| Formula | Case | Theory | Shortest F-Cu distance [Å] | Bader charge of the F solute [e] | Expansion normal to the boundary, relative to the clean one [Å] |
|---|---|---|---|---|---|
| F at the fcc Cu Σ13(431)[-111] STGB | replacing Cu, 3.07 solute atoms per nm² | DFT-r2SCAN | 2.05 | -0.78 | -0.08 |